DFT results

Within PET-OMAD-S (machine-learned potential), CSi (P6<sub>3</sub>/mmc) is found to have an energy per atom referenced to the P3m1 structure of 725.5 meV/atom.

Pb5Ge2Si5 (Pmm2) was studied in DFT (PBEsol), where its V/N equals 28.2 Å3/atom.

Within DFT (PBE), murdochite-type MnNi<sub>6</sub>O<sub>8</sub> (under uniaxial strain of -1.5% in the [110] direction) (remark: not the ground state) is found to have a density of states N(E) averaged over approximately E<sub>F</sub> ± 0.4 eV of 0.487 states/eV per atom, an electron spin polarization in an energy window around E<sub>F</sub> of -13.23 %, a largest on-site spin moment of 2.733 Bohr magnetons, an E<sub>strain</sub> of 1.023 meV/atom and a tension-positive uniaxial stress of -2.055 GPa.

Within DFT (PBEsol), ordered Ga<sub>0.5</sub>Al<sub>0.5</sub>P (R3m) is found to have a V/N of 20.9 Å3/atom.

Within PET-OMAD-S (machine-learned potential), ordered AlP<sub>0.25</sub>As<sub>0.5</sub>Sb<sub>0.25</sub> (I-42m) (remark: without LO-TO splitting) is found to have a maximum zone-center phonon frequency (no LO-TO splitting) of 404 cm-1.

Within r2SCAN+rVV10, AlGaSe<sub>2</sub>Te (R3m) (remark: doubtful: it includes the strain energy of another functional's geometry) is found to have a ΔE<sub>f</sub> of -0.57 eV/atom.

Within optB88-vdW, rhombohedral Ba<sub>2</sub>BiO<sub>6</sub>Ta is found to have a V/N of 16.2 Å3/atom.

Within rSCAN, Ti2Si3C5 (R3m) (+2.4% biaxial strain in the (0001) plane) is found to have a computed VBM–CBM gap of 1.30 eV.